Computed values

formula	symmetry	case	theory	remark	result	lab value
Cs2H2FI3	No. 42	-	optB88-vdW	-	V/N 35 A^3/atom	-
CdTiSO6	P312	-	HSE06	-	volumetric mass density 4.933 g/cm³; average nearest-neighbor distance 1.764 Å; unit cell dimension a 4.843 Å; lattice constant c 4.778 Å; average nearest-neighbor distance at the 6-coordinate S site 1.659 Å	-
AgYScAl	F-43m	-	HISS	-	V/N 22 A^3/atom	-
wurtzite ZnO	P63mc	+1% uniaxial strain along [11-20]	HSE06	-	calculated direct gap E_g,dir 2.497 eV; total energy per atom referenced to zero strain 0.483 meV atom⁻¹; σ (uniaxial, tension positive) 1.301 GPa	unstrained ZnO (P63mc): band gap 3.2 eV (bulk)
Ca2CuZn6	No. 164	-	optB88-vdW	doubtful	density of states within about 0.2 eV of the Fermi energy 0.427 states/eV per atom	-
GaBAs2	P-4m2	-	LDA	-	calculated band-gap energy 0.5 eV	-
CdPbTe2	No. 160	-	HISS	-	V/N 40 A^3/atom	-
Ir2InSn	No. 123	-	HSE06	doubtful	Fermi-surface average of v_F 10.81 10⁵ m/s	-
PdO2	R-3m	on the lattice of NiO2	optPBE-vdW	without LO-TO splitting	top zone-centre optical mode 616 cm⁻¹	-
Zr2N	P-31m	on the lattice of Zr2O	r²SCAN	-	average nearest-neighbor distance 2.275 Å; average nearest-neighbor distance at the 6-coordinate N site 2.279 Å	-
YNiSi	P63/mmc	-	HSE06	without LO-TO splitting	top zone-centre optical mode 361 cm⁻¹	-
Zr2Au4ZnAl	No. 164	-	HSE06	-	heat of formation -0.5 eV per atom	-